DFT results

rev-vdW-DF2 gives the band of the O-C stretch of CH3 bonded to O (the 2nd highest in wavenumber of 3 such; one mode per cell) at the reacting site before the step O-Hf(OMe)3* → O-HfH(OMe)2* + H2C=O (earlier: Hf(OMe)4 monomer binds at O-H and loses OMe as MeOH) on low-cristobalite SiO2(101) (single-silanol coverage: 4.9 nm⁻²) (1.6 nm² surface cell) (remark: such values missed their lab check in r2SCAN+rVV10) a harmonic frequency of 1075 cm⁻¹.